DFT results

PBEsol gives ordered SnS0.4Se0.6 in #139 (with the lattice vectors of Pb5S2Se3) (remark: without LO-TO splitting) a highest-frequency Γ mode without LO–TO splitting of 171 cm⁻¹. PBEsol gives Sc2HfN3 in #71 a theoretical band-gap energy of 0.0 eV. OFR2 gives Ti2Se3 in #167 (biaxial ε_∥ = +1%, (0001) plane) a mean density of states in a window of roughly ±0.2 eV centred on E_F of 0.688 states/eV per atom, a strain energy of 1.149 meV atom⁻¹ and an average in-plane stress (tensile positive) of 1.100 GPa. r2SCAN gives LiO2Cl in #63 a theoretical band-gap energy of 3.1 eV.